Simulation summary

Ag2Cu7 in R-3
functional: DFT (PBEsol)
DOS near E_F (about ±0.4 eV): 0.299 states/eV per atom

Sn4Bi2P in R-3m
functional: DFT (r2SCAN)
length of lattice vector a: 4.303 angstrom
unit-cell parameter c: 37.71 angstrom

Ba4Zn2In in R-3m, (10-11) surface, 9.8 Å film
functional: hybrid DFT (HSE06)
work function Φ: 2.2 eV

VCu5Al2 in Pmmm, neutral Al_Cu center (next to 8 Cu), 32-atom cell, from the pure elements
functional: DFT (r2SCAN)
formation energy: -0.2 eV